evGW@r2SCAN predicts that Zn3Al2Se6 (R3) has a calculated VBM–CBM gap of 3.5 eV.
PET-OMat-S (machine-learned potential) predicts that SiCP2 (P21) has an energy relative to the ordered Pmn21 structure of 33.80 meV per atom.
r²SCAN gives CoPdO3 (R3c) (R3 order with 100% unlike pairs) a ρ of 7.171 g cm⁻³ and an average nearest-neighbor distance of 1.924 Å.
r2SCAN+D3(BJ) predicts that TiMoS4 (P-6m2) has a unit-cell edge length a of 3.243 Å, a length of lattice vector c of 12.14 Å, a ρ of 4.086 g cm⁻³, an average nearest-neighbor distance of 2.413 Å, a shortest Mo–X distance (X in the first shell) of 2.417 Å and a longest center-to-vertex distance in the Mo coordination polyhedron of 2.417 Å.
DFT-LDA gives Fe2NiB (Pnma) (sheared by +1.5% between the [001] and [100] axes) a calculated VBM–CBM gap of 0.0 eV.
HSE predicts that YSH (P-6m2) has a calculated VBM–CBM gap of 2.4 eV.
MACE-MPA-0 (machine-learned potential) predicts that Rb4IrS4 (C2/m) (remark: not the ground state) has a Voigt–Reuss–Hill shear modulus of 8.65 GPa, a modulus of elasticity (Hill average) of 22.58 GPa, a νH of 0.304, a longitudinal wave velocity of the polycrystalline aggregate of 2.892 km/s, an isotropic aggregate VS of 1.533 km/s and a Debye temperature (elastic) of 158.7 K.
HSE gives Ta3O8 (Pmma) (+0.75% [010] uniaxial strain) a density of states within about 0.4 eV of the Fermi energy of 0.322 states/eV per atom, an E(ε) − E(0) of 1.487 meV per atom and a uniaxial stress (+ tensile, − compressive) of 4.592 GPa.
WC gives Zn2Si2SbPAs2 (C2) a calculated VBM–CBM gap of 0.7 eV.
GGA-PBEsol gives Ca2ScNbO6 (P4/mmm) (remark: doubtful) an electron effective mass m* of 0.41 mₑ.
HSE gives lutetium oxide (Lu2O3) (P-3m1) (in the unit cell of Tb2O3) a calculated VBM–CBM gap of 5.2 eV. Experiment gives unstrained Lu2O3 (cubic, Ia-3) a band gap of 5.8 eV.
GGA-PBEsol predicts that Ca4Mg2As2BiSb (Cm) (-0.5% [001] uniaxial strain) has an electron effective mass m* of 0.29 mₑ.
GGA-PBEsol gives Zn2Hg2Se3S (Pm) a frequency of the lowest Γ-point optical mode (negative values denote imaginary frequencies) of 24.63 cm⁻¹, an energy at which optical absorption first reaches 10 per micrometre of 1.772 eV, a R(589 nm) of 30.52 %, an index of refraction at 589 nm of 3.292, an absorption index k at 589 nm of 0.729 and an index of refraction at 193 nm of 2.061.
HSE06+D3 predicts that C4H12F4O2Se2Sn2 (P-1) (+2.4% [100] uniaxial strain) has a calculated Eg (direct) of 5.096 eV.
MS2 gives Cs2PbHgCl6 (Fm-3m) (-3.6% uniaxial strain along [111], other dimensions held) a calculated VBM–CBM gap of 1.4 eV.
SevenNet-0 (machine-learned potential) gives Fe6Mn3PdNi2 (P4/mmm) a frequency of the lowest Γ-point optical mode (negative values denote imaginary frequencies) of 53.20 cm⁻¹.
GGA-PBEsol gives TiCo (Pm-3m) (ε = -3.6% along [111], all other strain components zero) (remark: doubtful) a magnetization M of 0.3 Bohr magnetons per atom.
GGA-PBEsol gives SmAlH6 (R-3m) a volume per atom of 8 Å³ per atom.
SevenNet-0 (machine-learned potential) predicts that SrIrCo (Imma) (remark: without LO-TO splitting) has a top zone-centre optical mode of 179 cm⁻¹.
GGA-PBEsol gives Hg5ZnS2Te4 (P3m1) a ρ of 7.502 g cm⁻³, an average nearest-neighbor distance of 2.626 Å, a unit-cell edge length a of 4.408 Å and an avg. NN distance at the Hg site (4 neighbors) of 2.729 Å.
GGA-PBEsol gives Ru12Al2Ga (I4/m) a formation enthalpy of 0.0 eV per atom.
DD-RSH-CAM gives C8H12S4 (P-1) (at p = 1.5 GPa) a calculated Eg (direct) of 3.987 eV.
DFT-LDA gives BaCO3 (Pmmn) a calculated Eg (direct) of 4.507 eV.
HSE predicts that MnHgTe2 (R-3m) (spins up-up-down-down) has a calculated VBM–CBM gap of 0.0 eV.
CHGNet 0.3.0+D3(BJ) (machine-learned potential) gives 2H-ScCuO2 (P63/mmc) (+1.2% shear strain between [1-100] and [11-20]) an E(ε) − E(0) of 0.246 meV per atom and a shearing stress of 0.509 GPa.
GGA-PBEsol gives IrCo4 (I4/m) a magnetization M of 1.0 Bohr magnetons per atom.
PET-OMat-S (machine-learned potential) predicts that FePt2Pd (Pmmm) has a compression modulus of 74 GPa.
PBEsol+D3(BJ) gives Pb2Mg6Se4Te3S (Fmm2) (-1% biaxial strain in the (001) plane) an electron effective mass m* of 0.36 mₑ.
HSE predicts that MoP2 (Cmc21) (+1.6% biaxial strain in the (001) plane) has a volume per atom of 15 Å³ per atom.
r²SCAN predicts that CoAgCu5 (R3m) has a volume per atom of 12 Å³ per atom.
GGA-PBEsol predicts that GaAl3N2P2 (P3m1) (-0.75% equibiaxial strain in (11-20)) has an E(ε) − E(0) of 1.266 meV per atom and an avg. in-plane stress (+ = tension) of -1.674 GPa.
SCAN predicts that LaIr2Al2 (I4/mmm) has a density of states within about 0.2 eV of the Fermi energy of 0.507 states/eV per atom.